Simulation summary

Q: What does detailed balance with unit sticking on rev-vdW-DF2 give for AlF adsorbed on Rh(100) (remark: this method missed its lab check on binding energies)?
A: The log10 k_des (s⁻¹) at 200 °C is -21.8, the log10 k_des (s⁻¹) at 300 °C is -15.2 and the log10 k_des (s⁻¹) at 400 °C is -10.7.